Task: estimate the PBE+U result for Cu2Mn2OF6 [Fd-3m].
Answer: unit-cell parameter a 10.33 Å

Task: estimate the rev-vdW-DF2 result for Mo1 Se1 Te3 W1 [P3m1] ((0001)-plane biaxial strain: -0.75%).
Answer: elastic strain energy 1.506 meV atom⁻¹ and average in-plane stress (σxx + σyy)/2 (tensile > 0) -1.284 GPa